We ran r2SCAN meta-GGA on a neutral Si vacancy in LiSi2BO6 (space group C2) (Si-rich) and found that its E_form is 12.9 eV.
When a neutral V_Ag center in lithium silver oxide Li3AgO2 (space group Iba2) (Ag-rich) is calculated with r2SCAN meta-GGA, the E_form is 0.5 eV.
We ran r2SCAN meta-GGA on a neutral V_O center in double perovskite AlCa2NbO6 (O-rich) and found that its E_form is 6.9 eV.
We ran r2SCAN meta-GGA on a neutral Si vacancy in LiAlSi2O6 (space group C2/c) (Si-rich) and found that its E_form is 13.7 eV.